Within ωB97X-D3(BJ), the product complex of the gas-phase ligand exchange PtH(MeCp)(CH3)2 + AlH3 → PtH2(MeCp)(CH3) + AlH2(CH3) (singlet) is found to have an Al–C distance (bond formed in the reaction) of 1.97 Å and a Mayer bond order of the Al–C bond formed in the reaction of 1.05. Within ωB97X-D3(BJ), the initial complex formed between Al(C₂H₅)F₂ and HF in the gas phase before protolytic cleavage to AlF₃ and C₂H₆ (singlet) is found to have an Al-C bond length (bond that breaks during the reaction) of 1.93 Å, an aluminum-carbon bond order from Mayer analysis for the bond that the reaction breaks of 1.07, a H-F bond length (bond that breaks during the reaction) of 0.95 Å, a hydrogen-fluorine bond order from Mayer analysis for the bond that the reaction breaks of 0.86, an Al–F distance (bond formed in the reaction) of 2.06 Å and a Mayer bond order of the Al–F bond formed in the reaction of 0.35. the product complex of the gas-phase ligand exchange Sc(MeCp)3 + Al(CH3)3 → Sc(MeCp)2(CH3) + Al(MeCp)(CH3)2 (singlet) was studied in ωB97X-D3(BJ), where its Al–C distance (bond formed in the reaction) equals 2.04 Å and its Mayer bond order of the Al–C bond formed in the reaction equals 1.25. Within ωB97X-D3(BJ), the transition state for the gas-phase protolysis reaction Al(CH₃)₂F + HF → Al(CH₃)F₂ + CH₄ (singlet path) is found to have a d(Al–C) of the breaking bond of 2.04 Å, a Mayer bond index of the breaking Al···C bond of 0.82, a d(H–F) of the breaking bond of 1.05 Å, a Mayer bond index of the breaking H···F bond of 0.62, a r(Al–F) for the bond being formed of 1.95 Å and a Mayer bond order of the forming Al-F bond of 0.45.